First-principles data

## 2H-BaNiO3 (P6_3/mmc, hexagonal), silicon incorporated on the oxygen sublattice (SiO), 1 in 18
PBEsol+DMFT results
largest persistent d-electron local moment in the paramagnet: 0.949 Bohr magnetons
largest instantaneous d-shell magnetic moment: 1.337 Bohr magnetons

## Ni2AuCu (P4mm, tetragonal), palladium incorporated on the nickel sublattice (PdNi) (12-fold site), 1 in 16
PBEsol+DMFT results
largest persistent d-electron local moment in the paramagnet: 0.395 Bohr magnetons
largest instantaneous d-shell magnetic moment: 1.024 Bohr magnetons

## Fe4CoGa (P4/mmm, tetragonal), zinc incorporated on the gallium sublattice (ZnGa), 1 in 4
PBEsol+DMFT results
largest persistent d-electron local moment in the paramagnet: 2.322 Bohr magnetons
largest instantaneous d-shell magnetic moment: 2.632 Bohr magnetons

## Ca2Pt3Sn (R-3m), Fe substituting for Pt, 1 in 12
PBEsol+DMFT results
largest persistent d-electron local moment in the paramagnet: 2.266 Bohr magnetons
largest instantaneous d-shell magnetic moment: 2.541 Bohr magnetons

## Pd8Si2S (C2/m, monoclinic), (110) surface, 3.8 Å film
PBEsol+DMFT results
largest persistent d-electron local moment in the paramagnet: 0.022 Bohr magnetons
largest instantaneous d-shell magnetic moment: 0.703 Bohr magnetons
quasiparticle mass enhancement factor m*/mb: 1.033

## HfRhPtIn (I-4m2, tetragonal)
PBEsol+DMFT results
largest persistent d-electron local moment in the paramagnet: 0.078 Bohr magnetons
largest instantaneous d-shell magnetic moment: 1.189 Bohr magnetons
quasiparticle mass enhancement factor m*/mb: 1.039

## Fe2CoGe (F-43m)
PBEsol+DMFT results
largest persistent d-electron local moment in the paramagnet: 2.492 Bohr magnetons
largest instantaneous d-shell magnetic moment: 2.708 Bohr magnetons

## V3B2 (P4/mbm, tetragonal)
PBEsol+DMFT results
largest persistent d-electron local moment in the paramagnet: 0.131 Bohr magnetons
largest instantaneous d-shell magnetic moment: 1.806 Bohr magnetons

## Ni2SeS3 (P-3m1, trigonal)
PBEsol+DMFT results
largest persistent d-electron local moment in the paramagnet: 0.107 Bohr magnetons
largest instantaneous d-shell magnetic moment: 1.111 Bohr magnetons
quasiparticle mass enhancement factor m*/mb: 1.150

## LiScPdGe (F-43m), Lu substituting for Sc, 25% Lu
PBEsol+DMFT results
largest persistent d-electron local moment in the paramagnet: 0.000 Bohr magnetons
largest instantaneous d-shell magnetic moment: 0.768 Bohr magnetons

## Nb3W2Mo2 (Fmmm, orthorhombic)
PBEsol+DMFT results
largest persistent d-electron local moment in the paramagnet: 0.116 Bohr magnetons
largest instantaneous d-shell magnetic moment: 1.744 Bohr magnetons
quasiparticle mass enhancement factor m*/mb: 1.073

## Co3Zn (P-6m2), (11-20) surface, 3.8 Å film
PBEsol+DMFT results
largest persistent d-electron local moment in the paramagnet: 1.514 Bohr magnetons
largest instantaneous d-shell magnetic moment: 1.844 Bohr magnetons
quasiparticle mass enhancement factor m*/mb: 4.033